rSCAN predicts that Sr3Zn6Sb2As4 in C2/m, #12 (remark: doubtful: it includes the strain energy of another functional's geometry) has an alloy formation enthalpy from the P-3m1 parent compounds SrZn2Sb2 and SrZn2As2 of 13.02 meV atom⁻¹.